Calculated properties

InGaZnO4 (amorphous, low density, 4.75 g/cm³), In atom (bonded to 5 O; 3.96 Å from the defect) at an O vacancy holding one H (charge +1; as H on metal; the missing O was bonded to 1 In, 1 Ga and 1 Zn; nearest metals Zn at 1.8 Å, Ga at 2.2 Å, In at 2.2 Å, Ga at 3.2 Å and Zn at 3.7 Å) by LAK on r2SCAN geometries (remark: such values missed their lab check, which had only other elements; a learned potential made the glass) -> QCC C_Q for In-115 356 MHz
amorphous ternary oxide containing indium and zinc in a mole ratio of 1 to 1, In atom (bonded to 6 O at 2.12 to 2.37 Å), defect-free, quenched sample 2 by r2SCAN with semicore states (remark: such values missed their lab check, which had only other elements; a learned potential made the glass) -> QCC C_Q for In-115 -167 MHz
amorphous In-Ga-Zn oxide (In:Ga:Zn = 3:1:2), In atom (bonded to 5 O; 2.86 Å from the defect) at interstitial H (charge +1; as a hydroxyl; nearest metals Zn at 2.3 Å, Zn at 2.3 Å, In at 2.6 Å, In at 2.9 Å and In at 3.0 Å) by DFT-r2SCAN (remark: such values missed their lab check, which had only other elements; a learned potential made the glass) -> QCC C_Q for In-115 -240 MHz, quadrupole asymmetry parameter η 0.89
amorphous In-Ga oxide (In:Ga = 1:1), In atom (bonded to 5 O; 2.61 Å from the defect) at interstitial H (charge -1; as a hydroxyl; nearest metals Ga at 2.4 Å, In at 2.6 Å, Ga at 2.9 Å, Ga at 3.0 Å and Ga at 3.1 Å) by DFT-r2SCAN (remark: such values missed their lab check, which had only other elements; a learned potential made the glass; metals trap two of the electrons, and in HSE06 such forms are almost never as stable as charge +1; includes a lasting rearrangement of the glass) -> QCC C_Q for In-115 -206 MHz, quadrupole asymmetry parameter η 0.85